{"formula": "Mo", "sg": "Im-3m, no. 229", "case": "H_i-O_i defect pair, 108-site supercell", "xc": "RPBE on rescaled r²SCAN geometries", "remark": "not checked against measurements; only an order of magnitude, with no vibrational entropy", "log10 of the equilibrium pairing constant (the pairs' concentration over the product of the lone atoms', all per host atom, in dilute solution at 100 °C)": 3.4, "log10 of the equilibrium pairing constant (the pairs' concentration over the product of the lone atoms', all per host atom, in dilute solution at 400 °C)": 2.2}
{"formula": "Cu", "sg": "Fm-3m", "case": "Co-Mn pair (Co on Cu's site and Mn on Cu's site), 108-site supercell", "xc": "r²SCAN", "remark": "not checked against measurements; a lower filling of the d orbitals may be missing; only an order of magnitude, with no vibrational entropy", "log10 of the equilibrium pairing constant (the pairs' concentration over the product of the lone atoms', all per host atom, in dilute solution at 100 °C)": 2.0, "log10 of the equilibrium pairing constant (the pairs' concentration over the product of the lone atoms', all per host atom, in dilute solution at 400 °C)": 1.8}